According to transition-state theory on rev-vdW-DF2//r²SCAN+rVV10, the reaction Si(OH)(OtBu)3 → C12H27O4Si* + H* (by O-H scission, opening one of the surface's Si-O bonds; Si(OH)(OtBu)3 = tris(tert-butoxy)(hydroxy)silane) on SiOCH, modeled as methylated amorphous SiO2 with 2.8 Si-CH3 and 1.4 OH per nm² (1.45 nm² cell, gas at 10 Pa) (remark: this method missed its lab check on sticking probabilities; a lower path may exist; one patch of a glass that a learned potential made; the slab may have a lower form; with estimated vibrations) has a base-10 logarithm of the per-site net rate in s⁻¹ at 150 °C, assuming no competing reactions of -9.6, a base-10 logarithm of the per-site net rate in s⁻¹ at 250 °C, assuming no competing reactions of -8.6, a base-10 logarithm of the per-site net rate in s⁻¹ at 350 °C, assuming no competing reactions of -7.9 and a base-10 logarithm of the per-site net rate in s⁻¹ at 450 °C, assuming no competing reactions of -7.4.
According to DFT (r2SCAN), a Zn atom (bonded to 4 O; 3.45 Å from the defect) at an O vacancy holding one H (charge +1; as H on metal; the missing O was bonded to 1 Ga and 2 Zn; nearest metals Ga at 1.7 Å, Zn at 1.8 Å, Zn at 2.4 Å, Zn at 3.3 Å and Zn at 3.4 Å) in amorphous InGaZnO4 of low density (5.53 g/cm³) (remark: such values missed their lab check; a learned potential made the glass) has a ⁶⁷Zn quadrupolar coupling constant C_Q of 32.2 MHz and an EFG tensor asymmetry of 0.15.